According to PET-OMat-S (machine-learned potential), Al2BPAs2 in P3m1 has a lowest optical phonon at the zone centre (negative if imaginary) of 64.44 cm⁻¹.
According to DFT-PBEsol, Ca3Pd2In3Ge in P-62m has a lowest optical phonon at the zone centre (negative if imaginary) of 74.11 cm⁻¹.
At the MACE-MPA-0+D3(BJ) (machine-learned potential) level, Ga2AlP2Sb in Cm shows a lowest optical phonon at the zone centre (negative if imaginary) of 76.01 cm⁻¹.
At the DFT-PBEsol level, La3IrNi2Sn3 in P-62m shows a lowest optical phonon at the zone centre (negative if imaginary) of 81.07 cm⁻¹.
At the DFT-PBEsol level, LaFeSi3 in I4mm shows a lowest optical phonon at the zone centre (negative if imaginary) of 150.7 cm⁻¹.
At the SevenNet-l3i5 (machine-learned potential) level, Pt5Al in C2/m shows a lowest optical phonon at the zone centre (negative if imaginary) of 32.43 cm⁻¹.
According to rVV10, ZrTeHI in R3m has a lowest optical phonon at the zone centre (negative if imaginary) of 86.83 cm⁻¹.
At the DFT-PBEsol level, Mn3Sn2 in R-3m (remark: not the ground state) shows a lowest optical phonon at the zone centre (negative if imaginary) of 95.53 cm⁻¹.
According to SevenNet-l3i5+D3(BJ) (machine-learned potential), PbMn2I6 in C2/m has a lowest optical phonon at the zone centre (negative if imaginary) of 24.17 cm⁻¹.
According to MACE-MPA-0 (machine-learned potential), CsLiI2 in P4/nmm has a lowest optical phonon at the zone centre (negative if imaginary) of 21.52 cm⁻¹.
At the MACE-MPA-0 (machine-learned potential) level, Ag2In3 in C2/m shows a lowest optical phonon at the zone centre (negative if imaginary) of 40.72 cm⁻¹.
According to DFT-PBEsol, Mg5Rh4Pd in P4/mmm has a lowest optical phonon at the zone centre (negative if imaginary) of 69.97 cm⁻¹.